Simulation summary

Ba2Pt6AlP (R-3m); MACE-MPA-0 (machine-learned potential); energy of formation -0.8 eV per atom
BaAgSb (I41md); GAM (remark: doubtful: it includes the strain energy of another functional's geometry); energy of formation -0.4 eV per atom
MgSc2Hf (R-3m); PBEsol; energy of formation 0.0 eV per atom
Pt2Pd3Zn2 (C2/m); r2SCAN; energy of formation -0.4 eV per atom
NiPt7Sn8 (P-3m1); PET-OMat-S (machine-learned potential); energy of formation -0.5 eV per atom
SrIn2Bi (Pmmn); r2SCAN; energy of formation -0.4 eV per atom
PdAu3Sn6 (P3m1); PBEsol; energy of formation -0.3 eV per atom
Mn2ZrWO8 (Cmmm); r²SCAN+rVV10 (remark: not the ground state); energy of formation -2.6 eV per atom
YZnPS (R-3m), sheet, 1 layer; PET-OMAD-S (machine-learned potential) (remark: doubtful: it includes the strain energy of another functional's geometry); energy of formation -1.2 eV per atom
HfZr2NbS8 (C2/m); MS1 (remark: doubtful: it includes the strain energy of another functional's geometry); energy of formation -1.4 eV per atom
Pt4TiSi3 (Cmm2); PET-OMat-S (machine-learned potential) (remark: doubtful: the cells may differ in a second way, such as a distortion that only some of them made, so their differences needn't come from the stated change); energy of formation -0.6 eV per atom
PbBrI (Pnma); rMS-RPBEl (remark: doubtful: it includes the strain energy of another functional's geometry); energy of formation -0.7 eV per atom